{"compound": "K2CdSiS4", "space_group": "I-42m", "method": "MN15-L", "hole conductivity effective mass (directional harmonic mean) [m₀]": 1.532}
{"compound": "magnesium cadmium tin sulfide (MgCd2Sn2S5)", "space_group": "#166", "method": "DFT (LDA)", "remark": "doubtful: the gap is so narrow that the bands may be inverted", "hole conductivity effective mass (directional harmonic mean) [m₀]": 0.376}